Simulation summary

[HSE06 on r2SCAN geometries] non-crystalline In-Zn oxide of metal composition In:Zn = 1:3, O atom (bonded to 3 Zn; 2.95 Å from the defect) at interstitial H (charge -1; as a hydroxyl; nearest metals Zn at 2.3 Å, Zn at 2.3 Å, Zn at 2.4 Å, Zn at 2.5 Å and Zn at 2.7 Å) (remark: such values missed their lab check; a learned potential made the glass; it may ionize in a larger cell; metals trap two of the electrons, and in HSE06 such forms are almost never as stable as charge +1; includes a lasting rearrangement of the glass): quadrupole coupling C_Q of ¹⁷O = 3.55 MHz
[ωB97M-V/SMD//B3LYP-D4] the second transition state in the aqueous cleavage of the Ga-P bond of Ga(OH)2(H2O)-PH2 (a cluster model of GaP) by H3PO4, 3 further explicit waters, etchant at 1 mol/L, a path on which the metal first binds the new group; at this point: 2 H transfers: Ga-P Wiberg bond order (bond to the leaving group) = 0.83, intrinsic atomic orbital charge on the central Ga = 1.16 e, intrinsic atomic orbital charge on the leaving P = 0.06 e